{"compound": "BaAgLiF6", "space_group": "I-4, No. 82", "method": "HSE06", "calculated electronic band gap [eV]": 2.1}
{"compound": "PdCaKSb", "space_group": "Pnma, No. 62", "method": "r2SCAN", "net magnetic moment μ [μB/atom]": 0.0}
{"compound": "MgSO3·5H2O", "space_group": "P1, No. 1", "method": "r2SCAN+rVV10", "density [g cm⁻³]": 1.99, "formation energy ΔEcp relative to the most competing phases [meV per atom]": 30, "cohesive energy per atom [eV per atom]": 3.88}
{"compound": "elpasolite FeNaK2F6", "method": "PBE", "maximum magnetic moment on an individual atom [μ_B]": 3.92, "μ0M [T]": 0.00, "ferromagnetic stabilization energy relative to the lowest competing magnetic order [meV per magnetic atom]": -2}